| formula | space group | functional | remark | top zone-centre optical mode [cm⁻¹] |
|---|---|---|---|---|
| orthorhombic Hf2SiGe | Pmmm | PET-OMAD-S (machine-learned potential) | without LO-TO splitting | 320 |